Simulation summary

Formula & Space group & Case & Functional & Result \\
\hline
tetragonal SnIn2Cu2Sb & P-4m2 & - & r2SCAN & density of electronic states g(E) within roughly 0.2 eV on either side of the Fermi level 0.322 states/eV per atom; unscreened plasma energy averaged over polarisation directions 6.569 eV; bare in-plane plasma frequency ωp,ab 6.497 eV; ħω_p,c 6.712 eV; orientationally averaged ρλ figure of merit 12.60 10⁻¹⁶ Ω m²; basal-plane resistivity scaling figure of merit (ρ0λ) 12.96 10⁻¹⁶ Ω m² \\
Ta5Mo3 & Im-3m & - & PBEsol & intrinsic resistivity at 300 K 10.5 μΩ-cm \\
trigonal V4TaCN4 & P3m1 & - & r2SCAN & density of electronic states g(E) within roughly 0.2 eV on either side of the Fermi level 0.398 states/eV per atom \\
tetragonal GaMoAs & P4/nmm & - & PBEsol & density of electronic states g(E) within roughly 0.2 eV on either side of the Fermi level 0.169 states/eV per atom; shear modulus (VRH average) 114.9 GPa; VRH Young's modulus 282.2 GPa; elastic stiffness constant C11 299.1 GPa; elastic stiffness constant C12 118.4 GPa; elastic stiffness constant C13 88.29 GPa \\
hexagonal CaSiTeO6 & P-6c2 & uniaxial [0001] strain of +3% & AM05 & total energy per atom referenced to zero strain 4.318 meV/atom; uniaxial stress (+ tensile, − compressive) 4.150 GPa \\
tetragonal Ti2Ba3O7 & I4/mmm & - & r2SCAN+D3(BJ)-ATM & formation energy from the elements -3.38 eV atom⁻¹ \\
MAX-phase GaMo2C & - & biaxial ε∥ = +2%, (0001) plane & LDA & density of electronic states g(E) within roughly 0.2 eV on either side of the Fermi level 0.558 states/eV per atom; total energy per atom referenced to zero strain 6.853 meV/atom; mean in-plane stress σ∥ (positive = tensile) 4.163 GPa \\
monoclinic Tl3Ag3TeSe5 & Cm & - & PET-MAD-S 1.6 (machine-learned potential) & formation energy from the elements -0.20 eV atom⁻¹ \\
tetragonal In2ZnZr & P4/mmm & P = 1.5 GPa & MS-PBEl & density of electronic states g(E) within roughly 0.2 eV on either side of the Fermi level 0.250 states/eV per atom; average Fermi velocity 8.737 10⁵ m/s \\
SrCuSbF & P4/nmm & - & PBEsol & elastic stiffness constant C33 74.90 GPa; elastic stiffness constant C44 38.30 GPa; Poisson's ratio νH in the Hill approximation 0.311; polycrystalline longitudinal elastic wave velocity vl 3.945 km/s; speed of sound (shear waves, polycrystal) 2.064 km/s; θD from the mean sound velocity 253.0 K \\
tetragonal Ag2NiGd3 & P4/mmm & - & MACE-MPA-0 (machine-learned potential) & compression modulus 65 GPa \\
tetragonal AlInZrHf & P4mm & - & PBEsol & θD from the mean sound velocity 316.1 K \\